Computed values

C₂₄H₂₆Co (P1̄, No. 2) / r2SCAN+rVV10 / mean net atomic charge of Co from Bader analysis 0.77 e / mean net atomic charge of C from Bader analysis -0.06 e / mean net atomic charge of H from Bader analysis 0.03 e
PaCeO₄ (R3̄m, No. 166) / r2SCAN meta-GGA / mh (∥ ab) 16 mₑ
Cu₆BaGe₂ (P4/mmm, No. 123) / r2SCAN meta-GGA / interband contribution to ε2 at 0.5 eV 46 / interband contribution to ε2 at 0.75 eV 32 / interband contribution to ε2 at 1 eV 30 / interband contribution to ε2 at 1.25 eV 23 / interband contribution to ε2 at 1.5 eV 20 / interband contribution to ε2 at 2 eV 14
HgTl₄Br₆ (P4/mnc, No. 128) / r2SCAN+rVV10 / E_above_hull 0.0 meV/atom / cohesive energy (E_coh) 2.60 eV/atom / crystal density 7.29 g/cm3 / ΔHf (incl. SOC) -0.800 eV/atom
SnRhTi (Cm, No. 8) / r2SCAN meta-GGA / E_above_hull 9 meV/atom / cohesive energy (E_coh) 5.15 eV/atom / crystal density 8.06 g/cm3 / ΔHf (incl. SOC) -0.691 eV/atom
Ru₄BaAs₁₂ (Im3̄, No. 204) / r2SCAN meta-GGA / real part of the dielectric function at 633 nm 21 / dielectric loss factor ε″ at 633 nm wavelength 4.6
Na2PdH4 (I4/mmm) / r2SCAN meta-GGA / elastic stiffness C11 53.8 GPa / elastic stiffness C12 8.4 GPa / elastic stiffness C13 10.1 GPa / elastic stiffness C33 49.8 GPa / elastic stiffness C44 8.3 GPa / elastic stiffness C66 10.0 GPa
Bi₂CoTi₆ (P6̄2m, No. 189) / r2SCAN meta-GGA / compression modulus 106 GPa